With r²SCAN, we obtain for an O vacancy with added H and F near the interface of SiO2 on the polar faces of 4H-SiC (0.9 Å into the amorphous SiO₂ from interface 1, the Si face (0001) of 4H-SiC against SiO₂) (remark: one site in one model; its depth differs with its charge; not checked against measurements) a binding energy (positive if bound) relative to a free H atom and a free F atom (charge 0 before and after) of 7.07 eV, a binding energy (positive if bound) relative to a free H atom and a free F atom (Fermi level at mid-gap of 4H-SiC) of 7.07 eV and a binding energy (positive if bound) relative to a free H atom and a free F atom (Fermi level at the CBM of 4H-SiC) of 7.07 eV.
Calculations on an N vacancy with added H and F near the interface of Al2O3 on GaN(0001) (1.5 Å inside GaN from interface 1, Al₂O₃/GaN on the (0001) Ga face) with HSE06 (remark: one site in one model; the defect moves or rebonds away from this site; includes a wider rearrangement of the stack; not checked against measurements) yield a binding energy (positive if bound) relative to a free H atom and a free F atom (charge +1 before and after) of 5.73 eV and a binding energy (positive if bound) relative to a free H atom and a free F atom (Fermi level at the CBM of GaN) of 6.48 eV.